Computed values

1. CCCHCCF* on Al/Cu-terminated θ-CuAl2(101): rev-vdW-DF2 smallest bond length between C of the adsorbate and Cu of the surface 2.08 Å, smallest bond length between C of the adsorbate and Al of the surface 2.02 Å, d_max(C-C) within the adsorbate 1.46 Å, length of the C–H bond in the adsorbed state 1.09 Å, length of the C–F bond in the adsorbed state 1.38 Å